the gas-phase protolysis Pt(MeCp)(CH3)3 + HBr → Pt(CH3)3Br + MeCpH, MeCpH: 1-methylcyclopentadiene by ωB97X-D3(BJ) => reaction entropy at 298 K and 1 bar 50.5 J/(mol K), zero-point contribution to the reaction enthalpy 8.8 kJ/mol
transition state 1 for breaking the Zr–O bond of the ZrO2 model cluster Zr(OH)2F–OZr(OH)3 by H2O2 in aqueous solution, with the O–O bond of H2O2 staying intact, 3 further explicit waters, etchant at 1 mol/L, a path on which the metal first binds the new group; at this point: Zr-O forms by ωB97M-V/SMD//B3LYP-D4 => Zr-O Wiberg bond order (bond to the leaving group) 0.89, intrinsic atomic orbital charge on the central Zr 1.79 e, intrinsic atomic orbital charge on the leaving O -0.82 e, Zr-O Wiberg bond order (forming bond) 0.07